First-principles data

formula  system  functional  remark  uncorrected vacancy formation energy referenced to O$_{2}$ at 0 K [eV]
short-circuited Pt(110)/Hf$_{0.5}$Zr$_{0.5}$O$_{2}$(001)/Pt(110) capacitor with a polar Pca2_1 film  8 cation planes thick, ordered alloy, fcc Pt strained to fit the film, abrupt single-domain model, polarization counted from cubic fluorite, polarized from bottom to top, with one O vacancy in the outermost layer at the top interface, one per 79 Å², neutral cell  RPBE on r2SCAN+rVV10 geometries  not checked against measurements; the electrode is strained by up to 5.7%; an electrode reconstructed; includes a change in the film far from the defect  2.42
short-circuited Mo(110)/Hf$_{0.5}$Zr$_{0.5}$O$_{2}$(001)/Mo(110) capacitor with a polar Pca2_1 film  8 cation planes thick, ordered alloy, bcc Mo strained to fit the film, abrupt single-domain model, polarization counted from cubic fluorite, polarized from bottom to top, with one O vacancy between cation planes 6 and 7 from the bottom, on a site that is threefold in the bulk, one per 79 Å², neutral cell  PBEsol with a finer k-mesh on r2SCAN+rVV10 geometries  not checked against measurements  6.35
TiN/o-Hf$_{0.5}$Zr$_{0.5}$O$_{2}$/TiN stack in short circuit ((001)-oriented Pca2_1 film, Ti-terminated (111) electrodes)  8 cation planes thick, ordered alloy, rock-salt TiN strained to fit the film, abrupt single-domain model, polarization counted from cubic fluorite, polarized from bottom to top, with one O vacancy between cation planes 6 and 7 from the bottom, on a site that is fourfold in the bulk, one per 79 Å², neutral cell  spin-polarized r2SCAN+rVV10 on geometries relaxed without spin  not checked against measurements; the film became distorted at an interface  6.16
short-circuited Ru(0001)/Hf$_{0.5}$Zr$_{0.5}$O$_{2}$(111)/Ru(0001) capacitor with a polar Pca2_1 film  6 cation planes thick, ordered alloy, hcp Ru strained to fit the film, abrupt single-domain model, polarization counted from cubic fluorite, polarized from bottom to top, with one O vacancy just under cation plane 6 from the bottom (by its place in the cubic fluorite), on a site that is threefold in the bulk, one per 45 Å², neutral cell  PBEsol on r2SCAN+rVV10 geometries  not checked against measurements  4.66